Computed values

- CaTiO3 perovskite (1 Zn_Ti + 1 O vacancy per 8 f.u.), lowest arrangement found, stress-free, space group P1, pseudocubic axes a ≤ b ≤ c: LDA (remark: the same calculation in PBEsol on the r2SCAN+rVV10 structure missed its lab check) electronic dielectric constant along a 5.85, b-axis optical permittivity 5.74, high-frequency dielectric constant along c 5.88
- BaTiO3-based perovskite alloy with 6 La on the Ba sublattice and 6 Al on the Ti sublattice per 8 formula units, one quasi-random cell, stress-free, space group Ama2, pseudocubic axes a ≤ b ≤ c: PBEsol (remark: the same calculation in PBEsol on the r2SCAN+rVV10 structure missed its lab check) electronic dielectric constant along a 5.15, b-axis optical permittivity 5.12, high-frequency dielectric constant along c 5.12
- BaTiO3-based perovskite alloy with 1 Zn on the Ti sublattice and 2 La on the Ba sublattice per 8 formula units, lowest arrangement found, stress-free, space group Cm, pseudocubic axes a ≤ b ≤ c: LDA (remark: the same calculation in PBEsol on the r2SCAN+rVV10 structure missed its lab check) electronic dielectric constant along a 6.23, b-axis optical permittivity 6.04, high-frequency dielectric constant along c 6.04
- (Bi, H) co-doped anatase TiO2 (1 Bi_Ti + 1 H_i in 16 f.u.), lowest arrangement found, stress-free, space group Pm, the ideal anatase cell's axes a ≤ b: PBEsol on r²SCAN+rVV10 geometries (remark: this method missed its lab check) electronic dielectric constant along a 6.72, b-axis optical permittivity 6.56, high-frequency dielectric constant along c 6.13
- rutile-structured TiO2 with 2 indium substituted for titanium and 1 missing oxygen atom per 16 formula units, lowest arrangement found, stress-free, space group P1, the ideal rutile cell's axes a ≤ b: LDA (remark: the same calculation in PBEsol on the r2SCAN+rVV10 structure missed its lab check; the rutile cell can't hold a distortion that may lower it) electronic dielectric constant along a 6.44, b-axis optical permittivity 6.43, high-frequency dielectric constant along c 7.49
- rutile TiO2 with 1 Nd for Ti and 1 Ta for Ti in 16 formula units, lowest arrangement found, stress-free, space group Cm, the ideal rutile cell's axes a ≤ b: PBEsol (remark: the same calculation in PBEsol on the r2SCAN+rVV10 structure missed its lab check; the rutile cell is partly reconstructed; the rutile cell can't hold a distortion that may lower it) electronic dielectric constant along a 6.86, b-axis optical permittivity 6.86, high-frequency dielectric constant along c 7.79
- Ruddlesden-Popper Sr5Ti4O13 in which La occupies 2 of the Sr sites and Al occupies 2 of the Ti sites in each 2-formula-unit cell, lowest arrangement found, stress-free, space group P-1, the ideal Ruddlesden-Popper cell's axes a ≤ b: LDA (remark: the same calculation in PBEsol on the r2SCAN+rVV10 structure missed its lab check) electronic dielectric constant along a 5.39, b-axis optical permittivity 5.39, high-frequency dielectric constant along c 5.21
- anatase TiO2 co-doped with 2 Mg and 4 Sb on Ti sites per 12 formula units, lowest arrangement found, stress-free, space group P-1, the ideal anatase cell's axes a ≤ b: LDA (remark: the same calculation in PBEsol on the r2SCAN+rVV10 structure missed its lab check) electronic dielectric constant along a 4.85, b-axis optical permittivity 4.93, high-frequency dielectric constant along c 4.85
- perovskite-type SrZrO3 co-doped on the Zr sublattice with 1 Sc and 1 Nb per 8 formula units, lowest arrangement found, stress-free, space group P-1, pseudocubic axes a ≤ b ≤ c: PBEsol (remark: the same calculation in PBEsol on the r2SCAN+rVV10 structure missed its lab check) electronic dielectric constant along a 4.73, b-axis optical permittivity 4.76, high-frequency dielectric constant along c 4.78
- perovskite-type BaZrO3 in which carbon replaces 1 of the zirconium atoms in 8 formula units, stress-free, space group R3m, pseudocubic axes a ≤ b ≤ c: PBEsol on r²SCAN+rVV10 geometries (remark: this method missed its lab check; its symmetry isn't settled) electronic dielectric constant along a 4.63, b-axis optical permittivity 4.63, high-frequency dielectric constant along c 4.63
- CaTiO3 perovskite (1 W_Ti + 1 Ca vacancy per 8 f.u.), lowest arrangement found, stress-free, space group P1, pseudocubic axes a ≤ b ≤ c: LDA (remark: the same calculation in PBEsol on the r2SCAN+rVV10 structure missed its lab check) electronic dielectric constant along a 6.33, b-axis optical permittivity 6.20, high-frequency dielectric constant along c 6.37
- RP-structured Ca4Zr3O10, (001) film at +2% biaxial strain, space group Pc, the ideal Ruddlesden-Popper cell's axes a ≤ b: PBEsol on r²SCAN+rVV10 geometries (remark: this method missed its lab check; the Ruddlesden-Popper cell can't hold tilts that may lower it) electronic dielectric constant along a 4.45, b-axis optical permittivity 4.45, high-frequency dielectric constant along c 4.34
- KNbO3 (perovskite), (111) film at -2% biaxial strain, space group R3m, pseudocubic axes a ≤ b ≤ c: PBEsol on r²SCAN+rVV10 geometries (remark: this method missed its lab check) electronic dielectric constant along a 5.67, b-axis optical permittivity 5.67, high-frequency dielectric constant along c 5.67
- SrTiO3-based perovskite alloy with 3 Nd on the Sr sublattice and 3 Al on the Ti sublattice per 8 formula units, one quasi-random cell, stress-free, space group P1, pseudocubic axes a ≤ b ≤ c: PBEsol on r²SCAN+rVV10 geometries (remark: this method missed its lab check) electronic dielectric constant along a 5.50, b-axis optical permittivity 5.58, high-frequency dielectric constant along c 5.46
- perovskite-type BaZrO3 co-doped on the Zr sublattice with 1 Al and 1 Ta per 8 formula units, lowest arrangement found, stress-free, space group P4/m, pseudocubic axes a ≤ b ≤ c: LDA (remark: the same calculation in PBEsol on the r2SCAN+rVV10 structure missed its lab check; its symmetry isn't settled) electronic dielectric constant along a 4.92, b-axis optical permittivity 4.92, high-frequency dielectric constant along c 4.93
- (111) superlattice composed of the perovskites CaTiO3 and CaHfO3, 2 and 2 cation planes in turn, stress-free, space group Pc, pseudocubic axes a ≤ b ≤ c: LDA (remark: the same calculation in PBEsol on the r2SCAN+rVV10 structure missed its lab check) electronic dielectric constant along a 5.26, b-axis optical permittivity 5.30, high-frequency dielectric constant along c 5.30